{"formula": "scandium niobium phosphide ScNbP", "sg": "Pnma", "case": "(110) slab, 9.4 Å thick film", "xc": "optPBE-vdW", "DOS within ~0.2 eV of E_F [states/eV per atom]": 0.676}
{"formula": "titanium telluride Ti3Te4", "sg": "C2/m", "case": "(110) slab, 7.1 Å thick film", "xc": "HSE", "E_vac − E_VBM [eV]": 4.8}
{"formula": "intermetallic MgPt2Al(110) slab", "sg": "P4/mmm", "case": "6.1 Å thick film", "xc": "r²SCAN", "avg. NN distance r_NN [Å]": 2.614, "slab thickness between the outermost nuclei [Å]": 4.417, "shortest nearest-neighbor distance [Å]": 2.475}
{"formula": "intermetallic Ba2PdCuAl6", "sg": "R-3m", "xc": "TPSS", "DOS within ~0.4 eV of E_F [states/eV per atom]": 0.307}